Calculated properties

PBEsol run on copper (space group Fm-3m), gold impurity atom on the (100) facet, substitutional Au on a top-layer Cu site at the step foot of unreconstructed vicinal (9 -1 1), 11.4 Å wide terraces, one Au every 7.6 Å along the [011] step direction finished: Δz above the unrelaxed step-edge atoms = -1.53 angstrom, lateral position relative to the bulk-terminated step edge (lower-terrace side positive) = 1.42 angstrom, d_min(Au-Cu) = 2.53 angstrom